Within r2SCAN, a Ga atom (bonded to 5 O; 3.92 Å from the defect) at an O vacancy (charge +2; the missing O was bonded to 2 Ga and 1 Zn; nearest metals Ga at 2.1 Å, Ga at 2.5 Å, Zn at 2.6 Å, Ga at 2.9 Å and Ga at 3.3 Å) in amorphous Ga-Zn-O with Ga:Zn = 5:1 (remark: not checked against measurements; a learned potential made the glass; includes a lasting rearrangement of the glass; without the cell's charged background, about 0.2 eV higher per unit of positive charge; with the core hole its sign may differ) is found to have a Ga 1s XPS binding energy shift (initial-state approximation) referenced to the mean of all Ga sites in the defect-free film of 0.07 eV and an initial-state gallium 1s core-electron binding energy minus that of the same atom without the defect of -0.09 eV.

Within LAK on r2SCAN geometries, an O atom (bonded to 2 Ga and 1 Zn; 2.77 Å from the defect) at interstitial H (charge +1; as a hydroxyl; nearest metals Zn at 2.3 Å, Ga at 2.4 Å, Zn at 2.5 Å, Ga at 2.7 Å and Ga at 3.2 Å) in amorphous Ga-Zn-O with Ga:Zn = 2:1 (remark: such values missed their lab check; a learned potential made the glass; includes a lasting rearrangement of the glass) is found to have a ¹⁷O quadrupolar coupling constant C_Q of 5.27 MHz.

diffusion of the pair of substitutional As and a vacancy on Si sites along the coincidence interface of tetragonal MoSi2(110) with Si-terminated 3C-SiC(111) (surface cell ratio 4:9, misorientation 0.1°, ε1 = -2% and ε2 = -2.3% in SiC) was studied in r2SCAN (remark: this method missed its lab check; an idealized interface), where its migration energy along [-111] equals 1.80 eV, its migration energy in the plane, orthogonal to [-111] equals 1.80 eV, its excess migration barrier over bulk for the easiest direction equals 0.89 eV and its migration barrier in the easiest direction minus the bulk's, plus the segregation energy equals -0.12 eV.

Within HSE06 on r2SCAN geometries, an O atom (bonded to 1 In and 3 Zn; 3.66 Å from the defect) at interstitial H (charge -1; as a hydroxyl; nearest metals Zn at 2.5 Å, Ga at 2.7 Å, Zn at 2.7 Å, In at 2.9 Å and In at 2.9 Å) in amorphous In-Ga-Zn oxide (In:Ga:Zn = 2:1:3) (remark: such values missed their lab check; a learned potential made the glass; it may ionize in a larger cell; metals trap two of the electrons, and in HSE06 such forms are almost never as stable as charge +1; includes a lasting rearrangement of the glass) is found to have a ¹⁷O quadrupolar coupling constant C_Q of -2.99 MHz.

acid hydrolysis of the Si–O bond in the SiO₂ cluster model SiF₃-OSiH₃ by aqueous H₃O⁺ (explicit solvation by 4 further H2O, 1 mol dm⁻³ etchant, by an associative mechanism) was studied in ωB97M-V/SMD//B3LYP-D4 (remark: this method missed its lab check; probably too high, as the hydronium must stay beside the bond), where its G(reactant complex) − G(separated reactants) at 25 °C equals 27.6 kJ mol⁻¹, its ΔG of TS1 for Si-O bond formation at 25 °C with respect to the separate reactants equals 40.0 kJ mol⁻¹, its ΔG of the first intermediate (adduct) vs. separated reactants at 25 °C equals 35.0 kJ mol⁻¹, its free energy of the second transition state (2 hydrogen transfers) with respect to the isolated reactants at 25 °C equals 55.8 kJ mol⁻¹, its ΔG(separated reactants → adduct Int2) at 25 °C equals 42.0 kJ mol⁻¹ and its Gibbs free energy of TS3 (Si-O bond cleavage) relative to the separated reactants at 25 °C equals 48.2 kJ mol⁻¹.

Within r2SCAN with HSE06 band edges, Pd on Li's site in ferroelectric LiTaO3 (space group R3c) (in the growth that favours it most, with chemical potentials relative to the elements of 0 eV for Pd and -3.27 eV for Li) (remark: not checked against measurements) is found to have an E_form at the VBM (q = +3) of -6.33 eV, an E_form at the VBM (q = +2) of -3.90 eV, an E_form at the VBM (q = +1) of -1.43 eV, an E_form at the VBM (q = 0) of 2.12 eV, an E_form at the VBM (q = -1) of 5.77 eV and a formation energy ΔEf with the Fermi level at the center of the bandgap of 1.29 eV.

Within RPBE, SiC (space group P6₃mc, #186) (6H structure, (0001)[2-1-10] shear strain applied, other strain components free to relax) is found to have a τ_true at shear strain γ = 1.4% of 2.21 GPa, a τ_true at shear strain γ = 3.5% of 5.51 GPa, a τ_true at shear strain γ = 7% of 10.8 GPa, a τ_true at shear strain γ = 10.5% of 15.7 GPa, a τ_true at shear strain γ = 14% of 20.1 GPa and a τ_true at shear strain γ = 17.5% of 23.9 GPa.

Within PBEsol on HSE06 geometries, the Al–W complex (Al_Hf–W_Hf) in HfZrO₄ (space group Pc, #7) (polar orthorhombic phase, Hf and Zr in alternate (001) planes, charge -2, spin 3/2, about C1 symmetry, nucleus: Zr with 7 O at 2.04 to 2.24 Å, 3.39 Å from the atom with the most spin) is found to have a ∫(ρ↑ − ρ↓) dV over the atom's Voronoi cell of 0.017 electrons.